DFT results

formula & symmetry & system & method & remark & result \\
\hline
Y2ZrAs3 & I4/mmm & - & r2SCAN & - & average DOS within approximately ±0.2 eV of the Fermi level 0.277 states/eV per atom \\
CaPtAl4 (110) & Cmcm & 12.1 Å thick film & r2SCAN & - & surface energy σ 1.30 J/m2 \\
Pb2Cd6Se4TeS3 & Fmm2 & - & WC & doubtful & hole effective mass (harmonic mean over directions) 1.388 mₑ \\
Sr4Pt2Au & R-3m & - & PET-OMat-S (machine-learned potential) & - & compression modulus 38 GPa \\
Ti3NiAg2Al15 & Cm & - & MACE-MPA-0 (machine-learned potential) & - & ΔH_f -0.12 eV per atom \\
Ag2Cu3 (10-11) & R-3m & 9.4 Å thick film & PBEsol & - & average DOS within approximately ±0.2 eV of the Fermi level 0.281 states/eV per atom \\
LuCuAl & P-62m & - & r2SCAN & doubtful & average DOS within approximately ±0.2 eV of the Fermi level 0.412 states/eV per atom \\
VAu6Ag & P4/mmm & neutral Au vacancy (next to 4 Ag and 8 Au), 32-atom cell & PBEsol & - & average DOS within approximately ±0.4 eV of the Fermi level 0.717 states/eV per atom; total spin magnetic moment of the cell 0.000 μ_B; maximum spin magnetic moment on a single atom 2.450 μ_B \\
YAuBi2 & P4/mmm & - & vdW-DF2 & - & average DOS within approximately ±0.4 eV of the Fermi level 0.509 states/eV per atom \\
SrMg2Ag4 & I4/mmm & (100) surface, 7.2 Å film & HSE06 & - & electron work function 3.81 eV \\
β-SeO2 & Pmc21 & Fe dopant on a Se site (FeSe) (site 2 of 2), 1 out of 8 & r2SCAN-L & doubtful: it includes the strain energy of another functional's geometry & substitution energy E_sub -0.54 eV \\
MnPd5S & P4/mmm & Mg substituting for Mn, 1 in 4 & r2SCAN+rVV10 & - & substitution energy E_sub -0.55 eV \\
SrMg2Zn2In2 & R-3m & - & PET-MAD-S 1.6 (machine-learned potential) & - & lowest zone-center optical phonon frequency (negative if imaginary) 45.13 cm^-1 \\
In3BiSe (100) & P21/m & 13.0 Å thick film & PBEsol & - & electron work function 4.52 eV \\
CdPb5S6 & C2/m & - & HSE06 & - & density ρ 7.247 g/cm3; mean NN distance 2.828 angstrom; a-axis lattice constant 7.240 angstrom; b-axis lattice constant 12.44 angstrom; c 7.241 angstrom; conventional-cell β 109.6 degrees \\
TiNb2WAl12 & Cmm2 & neutral Nb vacancy defect (VNb) (site 2 of 2), 48-atom cell, chemical potentials of the pure elements & PET-MAD-S 1.6 (machine-learned potential) & - & E_form 2.85 eV \\
CuCNS & P63mc & Rh substituting for Cu, 1 in 8 & optB88-vdW & doubtful: it includes the strain energy of another functional's geometry & substitution energy E_sub 1.87 eV \\
BaFeN3 & C2/m & (010) surface, 6.6 Å film & r2SCAN & doubtful: the k-mesh, or the interpolation on it, may be too coarse & electron work function 2.50 eV \\
L12 TiPt3 & Pm-3m & (311) surface, 5.9 Å film & r2SCAN & - & average DOS within approximately ±0.2 eV of the Fermi level 0.740 states/eV per atom \\
TiAlNb2C4 & P-1 & neutral Al-on-Nb antisite (AlNb), 32-atom cell, chemical potentials of the pure elements & PBEsol & - & E_form 2.51 eV \\
AgGaAl5 & P4/mmm & neutral Ga vacancy defect (VGa), 28-atom cell, chemical potentials of the pure elements & r2SCAN & doubtful & E_form 0.80 eV \\
HMnCl3 & P-1 & isolated sheet, 2 ML & r2SCAN+rVV10 & not the ground state & thickness excluding van der Waals radii 10.82 angstrom; average layer spacing d_avg 6.710 angstrom \\
Cd2AlBiO6 & R3 & In dopant on a Cd site (InCd) (site 2 of 2), 1 out of 8 & PBEsol & - & substitution energy E_sub -1.19 eV \\
V3Cr3Mn2 & Pmmm & - & HSE06 & - & average DOS within approximately ±0.4 eV of the Fermi level 0.417 states/eV per atom \\